First-principles data

Calculations on LaYNb2O8 in C2 with PBEsol yield an a of 7.117 Å, a b of 11.15 Å, a lattice parameter c of 5.104 Å, a crystal density of 5.869 g/cm^3, a nearest-neighbor distance averaged over all atoms of 1.954 Å and a conventional unit cell angle β of 130.8 °.